crystal; symmetry; system; functional; remark; result
LuCoBN; P4/nmm; -; r2SCAN meta-GGA; -; density of states within about 0.2 eV of the Fermi level 0.226 states/eV per atom
cubic Co7Al; Fm-3m, no. 225; -0.75% axial strain in the [001] direction; DFT (PBEsol); -; "density of states within about 0.2 eV of the Fermi level 1.320 states/eV per atom; spin polarisation near the Fermi level -61.88 %; largest spin moment on one atom 1.464 μB; energy relative to the unstrained cell 0.270 meV/atom; uniaxial stress, positive in tension -1.031 GPa"
rhombohedral NbS2; R-3m, no. 166; -; r2SCAN meta-GGA; -; "density of states within about 0.2 eV of the Fermi level 0.613 states/eV per atom; mean Fermi velocity 4.399 10⁵ m/s"
cubic MgHfPtZn; F-43m, no. 216; -; r2SCAN meta-GGA; -; "density of states within about 0.2 eV of the Fermi level 0.426 states/eV per atom; mean Fermi velocity 4.558 10⁵ m/s"
rhombohedral Ir4Ni; R-3m, no. 166; -; r2SCAN meta-GGA; -; density of states within about 0.2 eV of the Fermi level 1.098 states/eV per atom
orthorhombic YRh2B2; Fddd, no. 70; keeping the CaRh2B2 lattice; AM05; -; density of states within about 0.2 eV of the Fermi level 0.445 states/eV per atom
rhombohedral In4NPAs2; R3m, no. 160; -2% axial strain in the [1-100] direction; DFT (PBEsol); -; "density of states within about 0.2 eV of the Fermi level 0.096 states/eV per atom; energy relative to the unstrained cell 1.968 meV/atom; uniaxial stress, positive in tension -1.360 GPa"
cubic Zn2Ge; Fm-3m, no. 225; -; HISS; -; "density of states within about 0.2 eV of the Fermi level 0.140 states/eV per atom; shear modulus (Hill average) 31.97 GPa; Young's modulus (Hill average) 83.79 GPa; elastic constant C11 103.3 GPa; elastic constant C12 58.87 GPa; elastic constant C44 40.82 GPa"
Cu3Co; R-3m; -; TM; -; "density of states within about 0.2 eV of the Fermi level 0.729 states/eV per atom; mean Fermi velocity 3.870 10⁵ m/s; spin polarisation near the Fermi level -53.61 %; largest spin moment on one atom 1.666 μB"
tetragonal MgMn2Au3; P4/mmm, no. 123; -; PBEsol+SOC; not the ground state; "density of states within about 0.2 eV of the Fermi level 0.464 states/eV per atom; largest spin moment on one atom 3.902 μB; largest orbital moment on one atom, in size 0.036 μB"
RhPtAl2; Cmmm; -; HSE06 hybrid DFT; -; "density of states within about 0.2 eV of the Fermi level 0.215 states/eV per atom; mean Fermi velocity 10.06 10⁵ m/s; shear modulus (Hill average) 89.02 GPa; Young's modulus (Hill average) 234.0 GPa; Poisson's ratio (Hill average) 0.314; longitudinal speed of sound in a polycrystal 5.559 km/s"
tetragonal TiZn; P4/nmm, no. 129; -; WC; doubtful; "density of states within about 0.2 eV of the Fermi level 0.860 states/eV per atom; mean Fermi velocity 2.660 10⁵ m/s"
orthorhombic ordered ScP0.25Sb0.75; Cmmm, no. 65; -; SCAN; -; density of states within about 0.2 eV of the Fermi level 0.151 states/eV per atom
Ni2CuAl5; Pm; -; SCAN; -; density of states within about 0.2 eV of the Fermi level 0.351 states/eV per atom
monoclinic CaAuInGa; C2/m, no. 12; 1.5 GPa; HSE12; -; density of states within about 0.2 eV of the Fermi level 0.225 states/eV per atom
orthorhombic Zr2SSeTe2; Imm2, no. 44; -; r2SCAN meta-GGA; -; density of states within about 0.2 eV of the Fermi level 0.158 states/eV per atom
orthorhombic HfAl5; Cmmm, no. 65; -; r²SCAN-L; -; density of states within about 0.2 eV of the Fermi level 0.540 states/eV per atom
Bi2Te3-type In2Te3; R-3m; +2.4% uniaxial strain along [0001], other dimensions held; HSEsol; -; density of states within about 0.2 eV of the Fermi level 0.222 states/eV per atom
AuCd; R-3m; -; SCAN+rVV10; -; density of states within about 0.2 eV of the Fermi level 0.305 states/eV per atom
orthorhombic BaNi3O4; Cmmm, no. 65; -; r2SCAN meta-GGA; doubtful: the run may have ended in a false, metastable or unconverged electronic or spin state; "density of states within about 0.2 eV of the Fermi level 0.443 states/eV per atom; spin polarisation near the Fermi level -99.64 %"
SrYPt2; Amm2; -; DFT (PBEsol); -; "density of states within about 0.2 eV of the Fermi level 0.468 states/eV per atom; mean Fermi velocity 4.967 10⁵ m/s; shear modulus (Hill average) 29.58 GPa; Young's modulus (Hill average) 78.28 GPa; Drude plasma energy (mean over directions) 3.998 eV; resistivity times mean free path, ρλ (mean over directions) 18.45 10⁻¹⁶ Ω m²"
Ti5AgAl4; P4/mmm; -; r2SCAN meta-GGA; -; density of states within about 0.2 eV of the Fermi level 0.813 states/eV per atom
Ti2CuB2; Cmmm; -; HSE06 hybrid DFT; -; density of states within about 0.2 eV of the Fermi level 0.279 states/eV per atom
hexagonal TiCuPt; P6_3/mmc, no. 194; keeping the TiIrPt lattice; r2SCAN meta-GGA; -; "density of states within about 0.2 eV of the Fermi level 0.750 states/eV per atom; Drude plasma energy (mean over directions) 4.915 eV; Drude plasma energy (in the basal plane) 3.954 eV; Drude plasma energy (along c) 6.419 eV; resistivity times mean free path, ρλ (mean over directions) 9.233 10⁻¹⁶ Ω m²; resistivity times mean free path, ρλ (in the basal plane) 13.40 10⁻¹⁶ Ω m²"